DFT results

NiTaNb2W4 (space group C2/m), biaxial ε∥ = -3%, (001) plane
functional: r2SCAN
volume: 15.6 Å^3/atom